Simulation summary

* AlMe3 adsorbed on 4H-SiC(0001), with one H on each top Si atom, coverage 1.02 × 10¹⁴ cm⁻², molecular state: CCSD(T)-corrected RPA+rSE//r2SCAN+rVV10 (remark: not checked against measurements; the cluster correction is less sure than usual; counts from the monomer, though the vapour can be largely dimers) adsorption energy (negative if bound) -0.32 eV
* a-SiCN:H with 39 at.% H (modeled as Si36N22C28H54), reaction Si-H + HBr → Si-Br + H2 of one molecule with one Si-H bond, one 1.5 Å bond chosen for a low-energy saddle point, first coordination shell 1 H + 1 N + 2 C around the attacked Si and 1 Si around the leaving H: transition-state theory on r2SCAN+rVV10 (remark: not checked against measurements; the glass is a bond-switching model; may be several orders of magnitude too high; the highest of 2 saddles; no tunnelling or back reaction) log10 of the rate constant in s⁻¹ (once the molecule is beside the bond, 25 °C) 1.7, log10 of the rate per bond in s⁻¹ (in equilibrium with the gas at 1 bar, 25 °C) 0.3
* GaF3(01-12) + 1 GaF3 unit, reaction Ga* + 3 F* + 3 CH4(g) → Ga(CH3)3(g) + 3 HF(g) at the added Ga atom (originally bonded to 6 F), 2.01 nm² slab cell: RPBE//r2SCAN+rVV10 (remark: r2SCAN+rVV10 missed its lab check on which materials etch) overall reaction energy per atom removed 3.81 eV
* adsorbed CH3F on the Ru/Si-terminated (110) surface of CsCl-type RuSi: rev-vdW-DF2 (remark: this method missed its lab check) adsorption energy (negative if bound) -0.21 eV, formation energy (against CH4(g), HF(g) and H2(g)) 0.90 eV